H/Si(100)-(2×1) (two H per dimer, one on each atom), one impact of a neutral 25 eV Ne atom, incident along the normal, on a line that passes 1.92 Å from Si 1.2 Å below the top and 0.14 Å from Si 2.5 Å below the top, slab at 0 K
functional: r2SCAN molecular dynamics
remark: the slab is thin for this impact; one trajectory, not a mean
largest depth attained by Ne along the inward normal from the uppermost host atom (negative above it): 1.50 Å